Task: estimate the r²SCAN+rVV10 result for C2H8AuClN4S2 (space group C2/c).
Answer: c-axis electron effective mass 0.45 m0 and effective mass of electrons normal to the (100) plane 16 m0

Q: What does r²SCAN+rVV10 give for Cr1 Cs1 Te2 (space group No. 160)?
A: The electron effective mass in the ab plane is 0.95 m0.

Q: What does r²SCAN+rVV10 give for K3 Pa2 Te6 Tl1 (space group No. 12)?
A: The electron effective mass me* along the b direction is 7.2 m0 and the electron mass 13° off the ab-plane normal is 20 m0.

Task: estimate the r²SCAN result for O4 Rb2 Ta1 Tl1 (space group No. 82).
Answer: electron effective mass in the ab plane 1.5 m0 and c-axis electron effective mass 0.55 m0

Q: What does r²SCAN give for 54R-zinc monosulfide?
A: The electron effective mass in the ab plane is 0.21 m0 and the c-axis electron effective mass is 0.24 m0.
As measured, ZnS (wurtzite, P63mc) has an electron mass of 0.28 m_e (in the basal plane) and an electron mass of 0.28 m_e (along c).

Task: estimate the r²SCAN+rVV10 result for Br2 Sn2 Te1 (space group No. 166).
Answer: electron effective mass in the ab plane 0.19 m0 and c-axis electron effective mass 1.8 m0

Task: estimate the r²SCAN+rVV10 result for C9H6O4Zn (space group P21/c).
Answer: electron effective mass along a direction 25° from [101] 3.2 m0, electron effective mass along a direction 32° from [10−1] 3.9 m0 and electron effective mass me* along the b direction 6.2 m0

Task: estimate the r²SCAN result for Ba1 Cd1 O8 Se2 (space group No. 148).
Answer: electron effective mass in the ab plane 0.46 m0 and c-axis electron effective mass 0.55 m0